| Crystal | Case | Method | Remark | Average length of the bonds undergoing the stretching vibration [Å] |
|---|---|---|---|---|
| α-cristobalite SiO2(101) with 4.9 single silanols per nm² | band of the O-H stretch of OH bonded to Hf and Si (one mode per cell) at the reacting site after the step Hf-O-H* + SiH3(NiPr2) → Hf-O-SiH3* + HNiPr2 (earlier: HfCl4 binds at O-H and loses Cl as HCl, then H2O replaces the grafted group's Cl with OH, releasing HCl (three times)), 1.6 nm² cell | rev-vdW-DF2 | the product may have lower forms | 0.979 |
| otherwise clean Si(001)-2×1 | band of the Si-Cl stretch of Cl bonded to Si (mixed with the motion of the slab's own bonds; one mode per cell) at the reacting site before the step Cl* + H* → HCl(g) (at neighbouring atoms of two dimers in one row (Si-Cl and Ge-H)), 2.4 nm² cell | rev-vdW-DF2 | - | 2.099 |